DFT results

compound & symmetry & functional & result \\
\hline
Tl2Cu(CO3)2 (thallium copper carbonate) & P21/c & r²SCAN+U & modulus of the Cu atomic spin moment with SO coupling 0.69 Bohr magnetons \\
TlIrO3 & R-3 & r²SCAN+rVV10 & net magnetic moment μ 0.00 μB per atom \\
LaIr4Ge6 & I-42m & DFT-r2SCAN & main component V_zz of the EFG tensor at La 19.2 ×10²¹ V/m²; asymmetry parameter η of the La EFG tensor 0.00; absolute value of eQV_zz/h at the lanthanum nucleus 95.8 MHz; position of the highest-frequency peak in the lanthanum NQR spectrum 20.5 MHz \\
GaTa4Te4Se4 & F-43m & r²SCAN+rVV10 & ⟨q_Bader⟩(Ga) 0.67 e; ⟨q_Bader⟩(Ta) 1.38 e; ⟨q_Bader⟩(Te) -0.67 e; ⟨q_Bader⟩(Se) -0.87 e \\
Ba6RhSe2I3 & C2/m & r²SCAN+rVV10 & main component V_zz of the EFG tensor at Rh -12.6 ×10²¹ V/m²; asymmetry parameter η of the Rh EFG tensor 0.70; main component V_zz of the EFG tensor at Se 1.84 ×10²¹ V/m²; asymmetry parameter η of the Se EFG tensor 0.43 \\
CaYCuSi3 & Fmmm & DFT-r2SCAN & optical absorption per unit volume of a small spherical particle in water between 400 and 700 nm 14 μm²/μm³; optical absorption per unit volume of a small spherical particle in water between 700 and 1350 nm 5.9 μm²/μm³ \\
Y6P2Te3Se & C2/m & r²SCAN+rVV10 & ω_p 2.73 eV; root mean square (RMS) electron velocity on the Fermi surface 4.82 ×10⁵ m/s; ρ_0 × λ 33.8 ×10⁻¹⁶ Ω m²; smallest intraband plasma frequency 1.97 eV; plasma frequency along the direction where it is highest 3.35 eV; best-axis ρλ 23.7 ×10⁻¹⁶ Ω m² \\
BaIn2As2 & P2/m & r²SCAN+rVV10 & occupation n_5p per Ba atom 6.0; DOS-weighted average of E − E_VBM over occupied Ba 5p states -13.81 eV; occupation n_5s per In atom 1.1; DOS-weighted average of E − E_VBM over occupied In 5s states -5.76 eV; occupation n_5p per In atom 1.8; occupation n_4s per As atom 1.6 \\
α′-NaV2O5 & - & r²SCAN+U & effective mass of holes in the a direction 2.8 m0; b-axis hole mass m_h,b 8.0 m0 \\
CrTi3Te6 & R-3 & DFT-r2SCAN & modulus of the Cr atomic spin moment with SO coupling 3.61 Bohr magnetons; modulus of the Ti atomic spin moment with SO coupling 0.78 Bohr magnetons; total spin moment (SOC included) 6.08 μB per formula unit \\
ZrP2S6 & Fdd2 & r²SCAN+rVV10 & electron effective mass along c 1.8 m0; m_e* along a 3.9 m0; conduction-band effective mass along b 6.8 m0 \\
Ag2TeO4 (silver tellurate) & C2/c & r²SCAN shifted to the HSE06 gap & long-wavelength limit of the optical refractive index n_∞ 2.20; ε_inf 4.82; refractive index n (λ = 589 nm) 2.31; Δn(λ → ∞) 0.021; birefringence at a wavelength of 589 nm 0.072; direct absorption onset at α = 1 μm⁻¹ 1.58 eV \\
trigonal cesium antimony chloride & P-3m1 & r²SCAN+rVV10 & E_hull 0.0 meV per atom; cohesive energy 3.13 eV/atom; crystal density 3.55 g cm⁻³; E_form (SOC) -1.711 eV/atom \\
YbCo4P12 & Im-3 & DFT-r2SCAN & ε_2 at 0.5 eV excluding the intraband (Drude) term 40; ε_2 at 0.75 eV excluding the intraband (Drude) term 16; ε_2 at 1 eV excluding the intraband (Drude) term 11; ε_2 at 1.25 eV excluding the intraband (Drude) term 11; ε_2 at 1.5 eV excluding the intraband (Drude) term 8.7; ε_2 at 2 eV excluding the intraband (Drude) term 5.6 \\
RbCa2ReN4 & Pmn21 & DFT-r2SCAN & CBM effective mass 2.50 m0 \\
Sc6SiTe3Se2 & C2/m & DFT-r2SCAN & Fermi-level DOS projected onto Sc 3d orbitals (per eV per Sc atom) 0.92; Fermi-level DOS projected onto Si 3p orbitals (per eV per Si atom) 0.046; Fermi-level DOS projected onto Te 5s orbitals (per eV per Te atom) 0.003; Fermi-level DOS projected onto Te 5p orbitals (per eV per Te atom) 0.070; Fermi-level DOS projected onto Se 4p orbitals (per eV per Se atom) 0.041 \\
Zr5TaGe4 & P4/m & DFT-r2SCAN & ω_p 3.44 eV; root mean square (RMS) electron velocity on the Fermi surface 3.78 ×10⁵ m/s; ρ_0 × λ 16.3 ×10⁻¹⁶ Ω m²; smallest intraband plasma frequency 3.42 eV; plasma frequency along the direction where it is highest 3.46 eV; best-axis ρλ 16.2 ×10⁻¹⁶ Ω m² \\
RbHgUCl6 & P-31c & r²SCAN+rVV10 & modulus of the U atomic spin moment with SO coupling 1.03 Bohr magnetons \\
Rb2Nb6VCl18 & R-3 & r²SCAN+U & E_hull 0.0 meV per atom; crystal density 3.75 g cm⁻³ \\
LaRhPdSnSb & P4/nmm & DFT-r2SCAN & mean atomic volume 22.2 Å³/atom \\
SrCaZnSb2 & Cmc21 & DFT-HSE06 & computed direct gap E_g^dir 0.91 eV; computed fundamental gap including spin–orbit effects 0.42 eV; computed smallest same-k valence-to-conduction gap with SOC 0.74 eV \\
Cs2OsBrCl5 & I4mm & r²SCAN+rVV10 & E(VB) − E(VB−1) in the spin channel of the valence-band maximum 0.46 eV \\
Sn2Sb2Te5 & P-3m1 & r²SCAN+rVV10 & shear modulus G 17.8 GPa; Young's modulus of elasticity 44.9 GPa; Poisson's ratio 0.26; crystal density 6.33 g cm⁻³; inverse volume compressibility 29.2 GPa; universal anisotropy index A^U 1.8 \\
LiMg4Ru2H13 & P63/mmc & DFT-r2SCAN & slope of E_g versus pressure 15.8 meV/GPa; computed bandgap volume deformation potential α_V -1.05 eV; computed dE_g^dir/d ln V -1.05 eV; inverse volume compressibility 66.5 GPa \\